Computed values

Mo(Zr) (16-fold site) in Zr₂CoGa in P2₁/m, #11 (1 in 16) was studied in rMS-RPBEl (remark: doubtful: the average over energy may be far from the value at the Fermi level itself, and can even change the other way), where its DOS within ~0.4 eV of EF equals 0.804 states/eV per atom. Within r2SCAN, neutral Laᵢ in La₂RhBi₄ in P-4m2, #115 (28-atom cell) is found to have a DOS within ~0.4 eV of EF of 0.540 states/eV per atom. Within LDA, a 2D form of W₂Se₃Te in P2/m, #10 (2 layers) is found to have a hole effective mass (harmonic mean over directions) of 0.972 m_e. the Ag₂Sn₃Se₈ (110) surface in C2/m, #12 (13.0 Å film) was studied in LDA (remark: doubtful: it includes the strain energy of another functional's geometry), where its γ_surf equals 0.25 J m⁻². Within HSE06, P substituting for Se (3-fold site) in TlHfSe2Cl in P21/m (1 in 16) is found to have a theoretical max. energy gap near EF of 1.494 eV and a theoretical electronic gap between occupied and empty levels of 0.000 eV. Neutral V(In) in IrInO₄ in P2/c, #13 (24-atom cell) was studied in r2SCAN, where its mean radial displacement of the defect's first coordination shell (positive outward) equals 0.068 Å and its max. displacement of host atoms equals 0.186 Å. Pb substituting for Cu in SrYCuSe3 in Cmcm (1 in 6) was studied in r2SCAN, where its cell parameter a equals 4.124 Å, its cell parameter along the b axis equals 13.88 Å, its c equals 10.62 Å, its mean dopant-site bond length (CN = 4) equals 2.904 Å and its change in cell volume per atom equals 3.299 %. Cu(Pd) in Rb₂PdCl₄F₂ in C2/m, #12 (1 in 4) was studied in PBEsol, where its theoretical electronic gap between occupied and empty levels equals 0.026 eV. Within HSE06, Mo(Ti) (site 2 of 2) in La₄Ti₃O₁₂ in R-3, #148 (1 in 6) (remark: doubtful: differences from other cells or methods may come from unequal k-meshes, smearings or other settings) is found to have a largest single-site spin moment (m_max) of 1.554 μB. Within HISS, the Cd₄HgS₃Te₂ (010) surface in Cm, #8 (6.5 Å film) (remark: doubtful: it includes the strain energy of another functional's geometry) is found to have a γ_surf of 0.33 J m⁻². Cu₂MoBr₆ in R-3, #148 was studied in r2SCAN+D3(BJ), where its DOS within ~0.2 eV of EF equals 0.567 states/eV per atom, its spin polarization near the Fermi level equals 98.62 % and its largest single-site spin moment (m_max) equals 1.986 μB. Within SevenNet-l3i5+D3(BJ) (machine-learned potential), Cl(F) (next to 2 Cd) in Rb₂MgCdF₆ in P4/mmm, #123 (1 in 18) is found to have a substitution energy E_sub of 2.41 eV. The (101) surface of Nb4Ru5Zn in P4/mmm (12.3 Å film) was studied in PBEsol, where its γ_surf equals 2.77 J m⁻². Within PBEsol, Fe substituting for In in Ti3InN in Pm-3m (1 in 8) (remark: doubtful) is found to have a substitution energy E_sub of 0.18 eV. As(S) (site 1 of 4) in SnPtS₄ in P-3m1, #164 (1 in 24) was studied in vdW-DF-cx (remark: doubtful: it includes the strain energy of another functional's geometry), where its substitution energy E_sub equals 1.75 eV. Ga(Zn) (next to 4 Te) in Zn₅STe₄ in Cm, #8 (1 in 25) was studied in PBEsol, where its theoretical max. energy gap near EF equals 0.887 eV and its theoretical electronic gap between occupied and empty levels equals 0.000 eV. Within r2SCAN, Pb(Sn) in Ba₃TiSn₂O₉ in P-3m1, #164 (1 in 4) is found to have a cell parameter a of 5.816 Å, a c of 7.132 Å, a mean dopant-site bond length (CN = 6) of 2.151 Å and a change in cell volume per atom of 1.819 %. Within PBEsol, neutral V(La) (next to 1 Cu and 1 O) in La₄Cu₂O in I4/mmm, #139 (35-atom cell, from the pure elements) is found to have a defect formation enthalpy ΔHf of 1.92 eV. The (001) surface of LaRhGe in C2/m (15.6 Å film) was studied in PBEsol, where its DOS within ~0.2 eV of EF equals 0.515 states/eV per atom. Within PBEsol, Ta₂Nb₂HfC₅ in C2/m, #12 is found to have an atomic volume of 11.2 Å³ per atom. BaAgSbSe3 in P21/m was studied in LDA, where its formation energy per atom equals -0.86 eV per atom. BiRhBr₆ in C2, #5 was studied in LDA, where its me* equals 1.50 m_e. Within r2SCAN, Nb₂V₂N₅ in Cm, #8 is found to have a mean Nb–neighbor distance (6 nearest neighbors) of 2.108 Å and a mean V–neighbor distance (6 nearest neighbors) of 2.091 Å. the MgPbSe₂ (11-20) surface in R3m, #160 (12.0 Å film) was studied in HSE06, where its EA equals 2.95 eV.